First-principles data

PdAg2Au (space group F-43m)
functional: DFT-r2SCAN
4d orbital population per Pd atom (occupied states): 9.5
Pd 4d-band center vs. EF (occupied states): -2.17 eV
4d orbital population per Ag atom (occupied states): 9.9
Ag 4d-band center vs. EF (occupied states): -4.52 eV
5d orbital population per Au atom (occupied states): 9.8
Au 5d-band center vs. EF (occupied states): -4.15 eV

PbGdAgS3 (space group C2/m)
functional: DFT-r2SCAN
4d orbital population per Ag atom (occupied states): 9.8
Ag 4d-band center vs. VBM (occupied states): -3.40 eV
6s orbital population per Pb atom (occupied states): 2.0
Pb 6s-band center vs. VBM (occupied states): -7.33 eV
6p orbital population per Pb atom (occupied states): 1.4
5d orbital population per Gd atom (occupied states): 1.8

Fr2La6N2Te7 (space group C2/m)
functional: r2SCAN+rVV10
5s orbital population per Te atom (occupied states): 1.7
Te 5s-band center vs. VBM (occupied states): -9.71 eV
5p orbital population per Te atom (occupied states): 4.7
Te 5p-band center vs. VBM (occupied states): -1.26 eV

Mn2Rh3Pt4 (space group C2/m)
functional: DFT-r2SCAN
3d orbital population per Mn atom (occupied states): 5.5
Mn 3d-band center vs. EF (occupied states): -2.98 eV
4d orbital population per Rh atom (occupied states): 8.3
Rh 4d-band center vs. EF (occupied states): -2.70 eV
5d orbital population per Pt atom (occupied states): 8.9
Pt 5d-band center vs. EF (occupied states): -3.71 eV

Ga4Ni4Ba3 (space group I-43m, no. 217)
functional: DFT-r2SCAN
5p orbital population per Ba atom (occupied states): 5.9
Ba 5p-band center vs. EF (occupied states): -13.63 eV
3d orbital population per Ni atom (occupied states): 8.9
Ni 3d-band center vs. EF (occupied states): -1.76 eV
4s orbital population per Ga atom (occupied states): 1.6
Ga 4s-band center vs. EF (occupied states): -6.18 eV

Ni9VZr2 (space group P4/mmm, no. 123)
functional: DFT-r2SCAN
4d orbital population per Zr atom (occupied states): 3.3
Zr 4d-band center vs. EF (occupied states): -3.67 eV
3d orbital population per V atom (occupied states): 3.9
V 3d-band center vs. EF (occupied states): -2.63 eV
3d orbital population per Ni atom (occupied states): 8.8
Ni 3d-band center vs. EF (occupied states): -2.52 eV

AgC3N2H6S (space group P-1, no. 2)
functional: r2SCAN+rVV10
4d orbital population per Ag atom (occupied states): 9.9
Ag 4d-band center vs. VBM (occupied states): -2.27 eV
2p orbital population per C atom (occupied states): 2.7
C 2p-band center vs. VBM (occupied states): -4.95 eV
2p orbital population per N atom (occupied states): 3.9
N 2p-band center vs. VBM (occupied states): -4.69 eV

Cu3In2P4O16 (space group P21/c, no. 14)
functional: r2SCAN+U
3p orbital population per P atom (occupied states): 1.0
P 3p-band center vs. VBM (occupied states): -5.30 eV
2p orbital population per O atom (occupied states): 5.0
O 2p-band center vs. VBM (occupied states): -3.16 eV

AlRhRuSc (space group Pmmm, no. 47)
functional: DFT-r2SCAN
3d orbital population per Sc atom (occupied states): 1.8
Sc 3d-band center vs. EF (occupied states): -2.46 eV
4d orbital population per Ru atom (occupied states): 7.6
Ru 4d-band center vs. EF (occupied states): -1.81 eV
4d orbital population per Rh atom (occupied states): 8.4
Rh 4d-band center vs. EF (occupied states): -2.62 eV

UPdBa2O6 (space group C2/m, no. 12)
functional: DFT-r2SCAN
5f orbital population per U atom (occupied states): 2.5
U 5f-band center vs. VBM (occupied states): -2.69 eV
2p orbital population per O atom (occupied states): 4.8
O 2p-band center vs. VBM (occupied states): -3.04 eV

Li3TlTh2Te6 (space group C2/m)
functional: r2SCAN+rVV10
6s orbital population per Tl atom (occupied states): 1.9
Tl 6s-band center vs. VBM (occupied states): -4.55 eV
6p orbital population per Tl atom (occupied states): 1.2
6d orbital population per Th atom (occupied states): 2.4
5f orbital population per Th atom (occupied states): 0.6
Th 5f-band center vs. VBM (occupied states): -1.96 eV

Ho2CuGe4O12 (space group P-1)
functional: r2SCAN+U
4p orbital population per Ge atom (occupied states): 1.0
Ge 4p-band center vs. VBM (occupied states): -4.24 eV
2p orbital population per O atom (occupied states): 5.0
O 2p-band center vs. VBM (occupied states): -2.49 eV

In4Zn2Sc3 (space group C2/m, no. 12)
functional: DFT-r2SCAN
3d orbital population per Sc atom (occupied states): 2.0
Sc 3d-band center vs. EF (occupied states): -1.51 eV
3d orbital population per Zn atom (occupied states): 9.9
Zn 3d-band center vs. EF (occupied states): -7.65 eV
5s orbital population per In atom (occupied states): 1.2
In 5s-band center vs. EF (occupied states): -6.28 eV

Au6ZnIn (space group P4/mmm)
functional: DFT-r2SCAN
5d orbital population per Au atom (occupied states): 9.7
Au 5d-band center vs. EF (occupied states): -4.76 eV
3d orbital population per Zn atom (occupied states): 10
Zn 3d-band center vs. EF (occupied states): -7.83 eV
5s orbital population per In atom (occupied states): 1.4
In 5s-band center vs. EF (occupied states): -6.18 eV

Ga2CuSe4 (space group P-42m, no. 111)
functional: DFT-r2SCAN
3d orbital population per Cu atom (occupied states): 9.6
Cu 3d-band center vs. EF (occupied states): -2.05 eV
4s orbital population per Ga atom (occupied states): 1.0
Ga 4s-band center vs. EF (occupied states): -7.28 eV
4p orbital population per Ga atom (occupied states): 1.7
4p orbital population per Se atom (occupied states): 4.5

Ga4Ru3Co (space group P4/mmm, no. 123)
functional: DFT-r2SCAN
4p orbital population per Ga atom (occupied states): 2.1
Ga 4p-band center vs. EF (occupied states): -4.13 eV

Ru2Er3Ge3 (space group Cmcm, no. 63)
functional: DFT-r2SCAN
4p orbital population per Ge atom (occupied states): 2.9
Ge 4p-band center vs. EF (occupied states): -3.03 eV

CrIn2SrF8 (space group P-1, no. 2)
functional: r2SCAN+U
2p orbital population per F atom (occupied states): 5.6
F 2p-band center vs. VBM (occupied states): -4.80 eV

C3H4CdIN3S (space group P21/c, no. 14)
functional: r2SCAN+rVV10
4d orbital population per Cd atom (occupied states): 10
Cd 4d-band center vs. VBM (occupied states): -7.38 eV
2p orbital population per C atom (occupied states): 2.6
C 2p-band center vs. VBM (occupied states): -5.72 eV
2p orbital population per N atom (occupied states): 3.3
N 2p-band center vs. VBM (occupied states): -5.27 eV

C10H11F3O2S (space group P21, no. 4)
functional: r2SCAN+rVV10
2p orbital population per C atom (occupied states): 2.7
C 2p-band center vs. VBM (occupied states): -4.96 eV
1s orbital population per H atom (occupied states): 0.7
H 1s-band center vs. VBM (occupied states): -5.50 eV
2p orbital population per O atom (occupied states): 4.8
O 2p-band center vs. VBM (occupied states): -3.45 eV

Ga2NiSc (space group Cmcm, no. 63)
functional: DFT-r2SCAN
3d orbital population per Sc atom (occupied states): 1.9
Sc 3d-band center vs. EF (occupied states): -2.01 eV
3d orbital population per Ni atom (occupied states): 8.8
Ni 3d-band center vs. EF (occupied states): -2.08 eV
4s orbital population per Ga atom (occupied states): 1.1
Ga 4s-band center vs. EF (occupied states): -6.86 eV

Zn3Rh4Ge (space group I4/mmm, no. 139)
functional: DFT-r2SCAN
4d orbital population per Rh atom (occupied states): 8.6
Rh 4d-band center vs. EF (occupied states): -2.42 eV
3d orbital population per Zn atom (occupied states): 10
Zn 3d-band center vs. EF (occupied states): -7.06 eV
4s orbital population per Ge atom (occupied states): 1.4
Ge 4s-band center vs. EF (occupied states): -9.81 eV

AlCoBi2O6 (space group R3, no. 146)
functional: r2SCAN+U
3d orbital population per Co atom (occupied states): 7.1
Co 3d-band center vs. VBM (occupied states): -2.58 eV
2p orbital population per O atom (occupied states): 5.1
O 2p-band center vs. VBM (occupied states): -3.06 eV

Ba10Ge7O3 (space group P-6m2, no. 187)
functional: DFT-r2SCAN
2p orbital population per O atom (occupied states): 5.3
O 2p-band center vs. EF (occupied states): -3.10 eV